Computed values

We ran r²SCAN on Cu₂GdLaO₂Te₂ (P4mm, no. 99) and found that its electron effective mass in the ab plane is 5.5 m_e and its electron effective mass along c is 1.7 m_e.
When Ni₂La₅ (C2/c, no. 15) is calculated with r²SCAN, the Ni-site V_zz is 5.84 ×10²¹ V/m², the electric field gradient asymmetry η at the nickel nucleus is 0.56, the modulus of the nickel nuclear quadrupole coupling e²Qq/h is 22.9 MHz and the highest ν_NQR(Ni) is 12.0 MHz.
When Ba2RhZn3Ge4 (P-4m2) is calculated with r²SCAN, the shortest Rh–Ge bond length is 2.55 angstrom, the shortest Zn–Ge bond length is 2.55 angstrom and the shortest Ba–Rh bond length is 3.43 angstrom.
We ran r²SCAN on AgSnNb2S4 (P-3m1) and found that its mean Ag Bader volume is 22.4 Å3, its mean Sn Bader volume is 27.6 Å3, its mean Nb Bader volume is 13.1 Å3 and its mean S Bader volume is 21.2 Å3.
When Ca₆N₃IF₂ (P-3m1, no. 164) is calculated with HSE, the calculated min. direct gap is 2.70 eV, the calculated E_gap with SO coupling is 2.33 eV and the calculated minimum direct band gap with spin-orbit coupling is 2.33 eV.
We ran r²SCAN on CdGdCsO₃ (Cmcm, no. 63) and found that its cell volume per atom is 21 Å3/atom.
When La5CoBi2 (Pbam) is calculated with r2SCAN+rVV10, the bulk modulus B_0 is 48 GPa.
When Cr₂ScFrO₈ (P-3, no. 147) is calculated with r2SCAN+U, the occupation n_3d per Sc atom is 1.1, the VBM-referenced center of mass of the occupied Sc 3d partial DOS is -2.79 eV, the occupation n_3d per Cr atom is 3.9, the VBM-referenced center of mass of the occupied Cr 3d partial DOS is -3.56 eV, the occupation n_2p per O atom is 4.7 and the VBM-referenced center of mass of the occupied O 2p partial DOS is -1.98 eV.